r2SCAN+rVV10 run on (01-12) InF₃ surface, top In atom (originally bonded to 6 F) carrying 3 acac (the surface has 3 F fewer), 1.17 nm² slab cell (remark: a state may be metastable; crowded by its periodic images) finished: Bader charge of the In atom = 2.16 e, summed ligand Bader charge = -1.92 e, outward atomic displacement of In = 1.32 Å, d_min(In–surface) = 2.11 Å, residual coordination number of the In atom to the surface = 4
r2SCAN+rVV10 run on fluorinated (111) facet of bixbyite In₂O₃ carrying 3.4 F per square nanometre, top In atom (originally bonded to 3 O and 3 F) carrying 2 NH3, 1.78 nm² slab cell (remark: a state may be metastable) finished: Bader charge of the In atom = 2.03 e, summed ligand Bader charge = 0.25 e, outward atomic displacement of In = 2.80 Å, d_min(In–surface) = 2.15 Å, residual coordination number of the In atom to the surface = 3